{"formula": "PbFe2O(BO3)2", "sg": "R32", "xc": "r2SCAN+U", "energy separation to the next valence band of the same spin [eV]": 0.04}
{"formula": "Li7NpO6", "sg": "R3", "xc": "r2SCAN shifted to the HSE06 gap", "photon energy hν at the 1 per micron onset of direct absorption [eV]": 3.70, "calculated absorption onset energy minus bandgap [eV]": 0.39, "photon energy hν at the 10 per micron onset of direct absorption [eV]": 5.73, "direct-transition absorption coefficient α(589 nm) [per μm]": 0.00, "ideal solar conversion efficiency of a 0.5 micron thick PV cell without phonon-assisted absorption [%]": 1.0}
{"formula": "Rh2Al8Si", "sg": "C2/m", "xc": "r²SCAN", "modulus of rigidity [GPa]": 69.0, "Young's modulus of elasticity [GPa]": 175, "Poisson's coefficient ν": 0.27, "volumetric mass density [g/cc]": 4.46, "bulk modulus [GPa]": 124, "universal elastic anisotropy (AU)": 0.25}
{"formula": "Fe9Ga7O24", "sg": "P1", "xc": "r2SCAN+U", "effective hole mass 2° away from the [01−1] direction [mₑ]": 2.2, "mh* (2° from a) [mₑ]": 6.7}
{"formula": "Cr4OF11", "sg": "P2", "xc": "r2SCAN+U", "electron effective mass [mₑ]": 4.30}
{"formula": "K2PbCl8", "sg": "C2/m", "xc": "r2SCAN+rVV10", "mh at 12° to the (100) plane normal [mₑ]": 10, "mh* along b [mₑ]": 12, "hole effective mass mh* at 12° from [001] [mₑ]": 23}
{"formula": "Mg8ZnIn2", "sg": "Immm", "xc": "r²SCAN", "nearest-neighbour bond length d(Mg–Zn) [Å]": 2.67, "nearest-neighbour bond length d(Mg–In) [Å]": 3.00, "minimum Mg–Mg interatomic distance [Å]": 3.07}
{"formula": "Sc5ZrGa6", "sg": "Cmmm", "xc": "r²SCAN", "plasma frequency ωp [eV]": 3.42, "r.m.s. Fermi speed [×10⁵ m/s]": 3.98, "ρ0 × λ [×10⁻¹⁶ Ω m²]": 21.3, "ωp,min [eV]": 3.28, "max. plasma freq. [eV]": 3.69, "resistivity scaling figure of merit ρλ for the best axis [×10⁻¹⁶ Ω m²]": 18.5}
{"formula": "CuHgPdO4", "sg": "Imma", "xc": "r2SCAN shifted to the HSE06 gap", "calculated absorption onset energy minus bandgap [eV]": 0.62, "photon energy hν at the 10 per micron onset of direct absorption [eV]": 2.56, "direct-transition absorption coefficient α(589 nm) [per μm]": 0.38, "ideal solar conversion efficiency of a 0.5 micron thick PV cell without phonon-assisted absorption [%]": 13.4}
{"formula": "MgRh14Cu", "sg": "P4/mmm", "xc": "r²SCAN", "copper site moment [μ_B]": 0.06}
{"formula": "CaRh6Sn6", "sg": "Immm", "xc": "r²SCAN", "mean net atomic charge of Ca from Bader analysis [e]": 1.36, "mean net atomic charge of Rh from Bader analysis [e]": -0.64, "mean net atomic charge of Sn from Bader analysis [e]": 0.41}
{"formula": "TiNbTe4", "sg": "P2/m", "xc": "r2SCAN+rVV10", "ħω_p (intraband, unscreened) [eV]": 3.31, "minimum unscreened plasma energy over polarizations [eV]": 1.72, "lowest volume plasmon energy Ep [eV]": 17.95, "solar absorptance of an opaque sample [%]": 56, "visible light transmittance of a 10 nm film [%]": 46, "width of the hyperbolic region [eV]": 0.00}
{"formula": "InCr2V2Te8", "sg": "Imm2", "xc": "HSE", "calculated VBM–CBM gap [eV]": 0.0}
{"formula": "BAsO3", "sg": "P21/c", "xc": "r2SCAN+rVV10", "B 2p electron count per atom (filled states)": 1.1, "barycentre of the filled part of the B 2p band referenced to the valence band edge Ev [eV]": -5.26, "As 4s electron count per atom (filled states)": 1.5, "barycentre of the filled part of the As 4s band referenced to the valence band edge Ev [eV]": -6.96, "As 4p electron count per atom (filled states)": 1.7, "barycentre of the filled part of the As 4p band referenced to the valence band edge Ev [eV]": -4.17}
{"formula": "Li2AgIn", "sg": "F-43m", "xc": "r²SCAN", "Ag 4d electron count per atom (filled states)": 9.8, "normalized first moment of the occupied Ag 4d projected density of states about EF [eV]": -5.02, "In 5s electron count per atom (filled states)": 1.4, "normalized first moment of the occupied In 5s projected density of states about EF [eV]": -5.64, "In 5p electron count per atom (filled states)": 2.9, "normalized first moment of the occupied In 5p projected density of states about EF [eV]": -1.89}
{"formula": "SrPb5Se6", "sg": "C2/m", "xc": "r2SCAN+rVV10", "average volume per atom [Å³/atom]": 29}
{"formula": "NaGaHfCl6", "sg": "P-31c", "xc": "r2SCAN+rVV10", "average QTAIM atomic volume of Na [Å3]": 9.0, "average QTAIM atomic volume of Ga [Å3]": 23.7, "average QTAIM atomic volume of Hf [Å3]": 11.5, "average QTAIM atomic volume of Cl [Å3]": 32.8}
{"formula": "Pt2RhAl", "sg": "Cmmm", "xc": "r²SCAN", "width of the hyperbolic region [eV]": 0.00, "average interband ε₂ between 800 and 2500 nm": 42}
{"formula": "Mg2PtCu", "sg": "I-4m2", "xc": "r²SCAN", "reflectance at a wavelength of 450 nm [%]": 48, "reflectance at a wavelength of 550 nm [%]": 56, "reflectance at a wavelength of 633 nm [%]": 69, "reflectance at a wavelength of 650 nm [%]": 72}
{"formula": "BaNiRhSn2", "sg": "I-4m2", "xc": "r²SCAN", "spectral position of the reflectivity minimum [nm]": 690, "R_min at the reflectivity dip [%]": 42}
{"formula": "ScTi4S8", "sg": "R-3m", "xc": "r²SCAN", "main component Vzz of the EFG tensor at Sc [×10²¹ V/m²]": 0.28, "asymmetry parameter of the electric field gradient at Sc": 0.00, "size of the Sc NMR quadrupolar coupling CQ [MHz]": 1.48, "max. NQR freq. (Sc) [MHz]": 0.318}
{"formula": "Ba2Pt4Zn3Ge", "sg": "P-4m2", "xc": "r²SCAN", "size of the Ge NMR quadrupolar coupling CQ [MHz]": 14.9, "max. NQR freq. (Ge) [MHz]": 2.48}
{"formula": "Sc3RuGa2AlGe2", "sg": "Amm2", "xc": "r²SCAN", "average QTAIM atomic volume of Sc [Å3]": 11.5, "average QTAIM atomic volume of Ru [Å3]": 26.0, "average QTAIM atomic volume of Ga [Å3]": 16.9, "average QTAIM atomic volume of Al [Å3]": 8.8, "average QTAIM atomic volume of Ge [Å3]": 26.5}
{"formula": "Ba3Mn2O6", "sg": "I4/mmm", "xc": "r2SCAN+U", "magnetic moment per atom [μB/atom]": 0.0}
{"formula": "Sr2Cu2ZrS5", "sg": "C2/m", "xc": "r²SCAN", "mean net atomic charge of Sr from Bader analysis [e]": 1.55, "mean net atomic charge of Cu from Bader analysis [e]": 0.47, "mean net atomic charge of Zr from Bader analysis [e]": 2.15, "mean net atomic charge of S from Bader analysis [e]": -1.24}
{"formula": "KTlBe2F8", "sg": "C2/m", "xc": "r²SCAN", "electron density-of-states effective mass [mₑ]": 1.7, "NC (300 K) [cm⁻³]": 5.4e+19, "energy difference between the first and second conduction bands [eV]": 4.68, "mh [mₑ]": 11, "hole density-of-states effective mass [mₑ]": 12, "effective valence band density of states (300 K) [cm⁻³]": 9.9e+20}
{"formula": "AgZn2Te3", "sg": "Cc", "xc": "r2SCAN+rVV10", "total DOS at the Fermi energy calculated with SOC [per eV per atom]": 0.44}
{"formula": "Ta5Mo4Mn", "sg": "P4/mmm", "xc": "r²SCAN", "imaginary dielectric function ε2 (interband only) at 3 eV": 19, "imaginary dielectric function ε2 (interband only) at 5 eV": 17}
{"formula": "AgBi4Te7", "sg": "P-3m1", "xc": "r2SCAN+rVV10", "L* (CIELAB colour)": 84, "redness (a*)": 1, "CIELAB b*": -4, "colour coordinate C* (CIELAB)": 5}
{"formula": "NiS2O6F2", "sg": "P-3", "xc": "GW (G₀W₀@r2SCAN)", "calculated smallest direct gap [eV]": 7.16, "calculated band gap with SOC [eV]": 7.12, "energy separation between the spin-up and spin-down valence band maxima [eV]": 0.37, "absolute energy difference between the majority- and minority-spin CBMs [eV]": 1.04, "renormalisation factor Z at the valence-band maximum": 0.74, "quasiparticle weight at the conduction band minimum": 0.71}
{"formula": "Ti8C4O3N", "sg": "R-3m", "xc": "r²SCAN", "ħω_p (intraband, unscreened) [eV]": 4.74, "minimum unscreened plasma energy over polarizations [eV]": 3.68, "lowest volume plasmon energy Ep [eV]": 11.79, "−Re(ε)/Im(ε) at a wavelength of 633 nm": 0.46, "solar absorptance of an opaque sample [%]": 42, "visible light transmittance of a 10 nm film [%]": 50}
{"formula": "rhodium monohydride", "sg": "Fm-3m", "xc": "r²SCAN", "elastic constant C11 [GPa]": 340, "elastic constant C12 [GPa]": 193, "elastic constant C44 [GPa]": 104}